crystal; symmetry; theory; mean Sr-site bond distance (CN = 3) [Å]
Sr2ZnO2Cl2; C2/m; r²SCAN+rVV10; 2.419